{"formula": "WFeB₂", "sg": "#62", "case": "no spin", "xc": "r2SCAN", "calculated band gap [eV]": 0.00}
{"formula": "LiBH₄", "sg": "#173", "xc": "HSE06", "calculated band gap [eV]": 7.63}
{"formula": "Li₂TlN", "sg": "#225", "xc": "HSE06", "calculated band gap [eV]": 0.00}
{"formula": "CsKAs₂O₆", "sg": "#5", "xc": "DD-r2SCANH with spin-orbit coupling", "calculated band gap [eV]": 8.06}